{"compound": "B occupying Si sites at a symmetric tilt boundary in C11b MoSi2 (boundary plane (112), tilt axis [1-10])", "system": "areal solute density 1.22 atoms/nm²", "method": "RPBE", "remark": "not checked against measurements", "ΔE_seg, most stable site, referenced to the like site in bulk MoSi2 (negative for binding) [eV]": -1.26}